First-principles data

Task: estimate the r²SCAN result for Pb2MoO5 (dilead molybdate) (space group C2/m).
Answer: density 7.01 g/cm3, signed distance to the hull of all other phases (positive above) -4 meV/atom and cohesive energy (E_coh) 4.98 eV per atom
Experimentally, it has a density of 7.1 g/cm³ (single crystal).

Task: estimate the r²SCAN result for Y2Ru2In (space group P4/mbm).
Answer: density 7.74 g/cm3, signed distance to the hull of all other phases (positive above) 58 meV/atom, cohesive energy (E_coh) 5.05 eV per atom and density of states at the Fermi energy 0.57 per eV per atom

Task: estimate the r²SCAN result for InBN2 (space group I-42d).
Answer: density 6.63 g/cm3 and cohesive energy (E_coh) 4.91 eV per atom

Q: What does r²SCAN give for Mg8AlSi7As16 (space group P-4)?
A: The density is 3.56 g/cm3, the signed distance to the hull of all other phases (positive above) is 33 meV/atom, the cohesive energy (E_coh) is 3.41 eV per atom and the density of states at the Fermi energy is 0.34 per eV per atom.